Fm-3m YH2(110) on C2/m As2Te3(001); r2SCAN+rVV10 (remark: this method failed a lab check: work of separation); work of interfacial separation 1.67 J/m^2
cubic TiW(111) [bcc (111)] on top of hexagonal LaCu2(0001); r2SCAN+rVV10; work of interfacial separation 4.26 J/m^2; smallest cross-interface atomic separation 2.53 angstrom; work function difference (film minus the substrate) -1.01 eV
Pm-3m PrMg(110) on R3m BaTiO3(11-20); r2SCAN+rVV10 (remark: this method failed a lab check: work of separation); work of interfacial separation 2.39 J/m^2
cubic NiAl(110) on top of rock-salt NbN(100); r2SCAN+rVV10; work of interfacial separation 2.01 J/m^2; smallest cross-interface atomic separation 1.95 angstrom; work function difference (film minus the substrate) 1.71 eV